Simulation summary

compound & case & theory & result \\
\hline
second transition state in the aqueous cleavage of the In-O bond of In(OH)2(H2O)-OIn(OH)2(H2O) (a cluster model of In2O3) by acetic acid & 3 further explicit waters, etchant at 1 mol/L, a path on which the metal first binds the new group; at this point: In-O forms & B3LYP-D4/C-PCM & In-O bond distance (bond to the leaving group) 2.129 Å; magnitude of the imaginary frequency ν‡ 56 cm-1; indium–oxygen separation along the forming bond 2.604 Å; bond angle between the attacking and departing groups 90 deg \\
first intermediate in the aqueous cleavage of the In-O bond of In(OH)2(H2O)-OSi(OH)3 (a cluster model of a silicate of In) by HF with H3O⁺ & 3 further explicit waters, etchant at 1 mol/L, its parts already together, a path on which the metal first binds the new group; at this point: with the bond whole and a new group other than water on the metal & B3LYP-D4/C-PCM & In-O bond distance (bond to the leaving group) 2.132 Å; interatomic distance between In and F in the new bond 2.048 Å; ∠(new ligand–central atom–leaving group) 177 deg \\
homogeneous gas-phase protolytic reaction between In(OH)F$_{2}$ and H$_{2}$O producing In(OH)$_{2}$F and HF & - & ωB97X-D3(BJ) & d(In–O) of the new bond in the first product 1.96 Å; Mayer bond order (MBO) of the newly formed In–O bond in the first product 1.08; Hirshfeld stockholder charge on the first product's indium atom 0.88 e; interatomic distance R(H-F) of the newly created bond in the second product 0.93 Å; Mayer bond order (MBO) of the newly formed H–F bond in the second product 0.97 \\